Computed values

diamond-cubic Ge [Fd-3m], In on Ge's site next to interstitial Li, at the measured lattice, charge 0, C3v symmetry | RPBE | mean Li–Ge distance over 3 neighbors of the defect Li atom in a 64-site cell with one k-point 2.577 Å